InGaSTe, point defect Sn$_{\mathrm{Ga}}$ in a sheet, sublattice concentration 1/9 by DFT (r2SCAN) (remark: doubtful) → E$_{vac}$ − E$_F$ 5.71 eV
alpha-Sr$_2$VO$_4$ in I4/mmm, #139, point defect Pt$_{\mathrm{V}}$, sublattice concentration 1/5 by DFT (r2SCAN) → electronic DOS in a window of about ±0.4 eV centered on the Fermi energy 0.176 states/eV per atom, DOS spin polarization near E$_F$ 99.39 %, total magnetization of the cell 4 Bohr magnetons, largest on-site spin moment 0.827 Bohr magnetons
ZrS$_2$I$_2$ in C2/m, #12, sheet, thickness of 4 layers by HSE06+D3 → average nearest-neighbor distance ⟨d$_{NN}$⟩ 2.508 angstrom, separation of the outermost nuclei along the surface normal 25.57 angstrom, average interlayer spacing 7.206 angstrom
Ga$_3$Al$_2$As$_2$Sb$_3$ in I-4m2, #119 by MACE-MPA-0 (machine-learned potential) (remark: without LO-TO splitting) → highest-frequency Γ mode without LO–TO splitting 308 1/cm
CaCu$_2$S$_2$ in P-3m1, #164, (11-20) facet, 15.4 Å thin film by DFT (PBEsol) → E$_{vac}$ − E$_{CBM}$ 2.78 eV
Al5As3Sb2 in Cm, (010) surface, 4.2 Å film by MS0 → E$_{vac}$ − E$_{CBM}$ 3.60 eV
AlBP$_2$ in Pmn2$_1$, #31, neutral point defect V$_{\mathrm{Al}}$, simulation box of 32 atoms by DFT (r2SCAN) → total magnetization of the cell 1 Bohr magnetons, largest on-site spin moment 0.280 Bohr magnetons
CdI2-type HfSe$_2$, point defect Sb$_{\mathrm{Hf}}$, sublattice concentration 1/9 by MACE-MPA-0+D3(BJ) (machine-learned potential) → substitution energy 3.89 eV